Calculated properties

Task: estimate the HSE06 + SOC result for conduction electrons in BiSF (space group Pnma).
Answer: Seebeck coefficient S at T = 600 K and doping concentration 1e+18 cm⁻³ -644 μV/K, Seebeck coefficient S at T = 600 K and doping concentration 1e+19 cm⁻³ -446 μV/K, Seebeck coefficient S at T = 600 K and doping concentration 1e+20 cm⁻³ -250 μV/K and Seebeck coefficient S at T = 600 K and doping concentration 1e+21 cm⁻³ -79 μV/K

Q: What does r2SCAN meta-GGA give for Hf2Te (space group C2/m) (at 300 K)?
A: The median mean free path of heat carriers is 37 nm, the median group speed of heat-conducting phonon modes is 1.7 km/s and the median τ_ph (heat carriers) is 19 ps.

Task: estimate the HSE06 + SOC result for holes in PbS2 (space group Pa-3).
Answer: Seebeck coefficient S at T = 300 K and doping concentration 1e+18 cm⁻³ 383 μV/K, Seebeck coefficient S at T = 300 K and doping concentration 1e+19 cm⁻³ 198 μV/K and Seebeck coefficient S at T = 300 K and doping concentration 1e+20 cm⁻³ 78 μV/K

Q: What does r2SCAN meta-GGA give for RaAc2PtO5 (space group P4/mbm)?
A: The rms vibrational amplitude of radium along a single axis at T = 0 K is 0.036 angstrom, the rms vibrational amplitude of platinum along a single axis at T = 0 K is 0.028 angstrom, the rms vibrational amplitude of actinium along a single axis at T = 0 K is 0.029 angstrom and the rms vibrational amplitude of oxygen along a single axis at T = 0 K is 0.062 angstrom.